amorphous MoO3 slab model of molybdenum native oxide with 4.1 OH/nm² compared to an amorphous SiO2 slab with 4.1 OH/nm², initial uptake of trichloro(cyclopentadienyl)hafnium with no inhibitor, precursor gas at 10 Pa; transition-state theory on r2SCAN+rVV10 (no better than guessing on published processes) (remark: this method missed its lab check on sticking probabilities; first steps on ideal surfaces, not a film's selectivity; one patch of a glass that a learned potential made; the limits are for a further step that takes 1 s or no time; the slab has a lower form; this approach missed its lab check on selectivity; uptake on SiO2 may be too low); lower limit of the base-10 logarithm of the rate of uptake on oxidised Mo relative to that on SiO2 at 150 °C: -1.2; lower limit of the base-10 logarithm of the rate of uptake on oxidised Mo relative to that on SiO2 at 250 °C: -0.3; upper estimate of the log10 relative uptake rate, surface-oxidized Mo versus SiO2, at 150 °C: 0.9; upper estimate of the log10 relative uptake rate, surface-oxidized Mo versus SiO2, at 250 °C: 0.9